| Compound | Case | Functional | Remark | Result |
|---|---|---|---|---|
| the gas-phase reaction RuCp2 → RuCp + Cp | - | r2SCAN-D4//PBE0-D3(BJ) | not checked against measurements | BDE at 298 K 577.0 kJ/mol |
| a-Al2O3 (7.2 OH/nm²) | reaction SiPh(OMe)3 → SiPh(OMe)2* + OMe* (SiPh(OMe)3 = trimethoxy(phenyl)silane), 2.22 nm² slab cell, gas phase at 10 Pa | transition-state theory on optB88-vdW//r2SCAN+rVV10 | r2SCAN+rVV10 missed its lab check on sticking probabilities; a product has no bond to the surface, and might desorb; one patch of a glass that a learned potential made; the product can fall back, so it assumes a further step that takes 1 s; the slab has a lower form; with estimated vibrations | log10 of the site-normalized net reaction rate in s⁻¹ at 150 °C, with competing channels neglected -5.6; log10 of the site-normalized net reaction rate in s⁻¹ at 250 °C, with competing channels neglected -5.0; log10 of the site-normalized net reaction rate in s⁻¹ at 350 °C, with competing channels neglected -6.8; log10 of the site-normalized net reaction rate in s⁻¹ at 450 °C, with competing channels neglected -8.2 |
| bare C54-TiSi2(001) | reaction HfCpCl3 → HfCl3* + C5H5* (HfCpCl3 = trichloro(cyclopentadienyl)hafnium), 1.57 nm² cell | RPBE//r2SCAN+rVV10 | r2SCAN+rVV10 missed its lab check on barriers; a higher saddle may lie on the way; other bonds change too; the slab has a lower form | ΔE‡ relative to the separated reactants -0.32 eV |
| (3-aminopropyl)triethoxysilane adsorbed on hydroxylated monoclinic ZrO2(-111), with 4.5 bridging OH per nm² | intact molecule, surface coverage 0.75 nm^-2 | r2SCAN+rVV10 | a bond of the surface opens | net atoms-in-molecules (Bader) charge on the adsorbate 0.07 e; E_vac(after adsorption) − E_vac(before adsorption) -0.89 eV |